Crystal  Space group  Method  Result
cubic MgRh₃B  Pm-3m  LDA  frequency of the lowest Γ-point optical mode (negative values denote imaginary frequencies) 112.3 cm^-1
cubic Ag₃SeO₄F  P-43m  HISS  elastic stiffness constant C44 8.97 GPa; Poisson's ratio (Hill) 0.451; polycrystalline longitudinal sound velocity 3.420 km s⁻¹; S-wave velocity of the polycrystalline material 1.025 km s⁻¹; elastic Debye temperature θ_D 141.0 K